Simulation summary

At the r²SCAN level, Ba2ZrNbO6 [Fm-3m] (bands: r2scan) shows a frontier d-band width W of 1.92 eV, a t_max (frontier d bands) of 0.235 eV and an energy spread of the frontier d-orbital levels of 0.00 eV.